DFT results

RbTlPdF3Br (Pm), -2% biaxial strain in the (001) plane / rVV10 / calculated E_gap 1.15 eV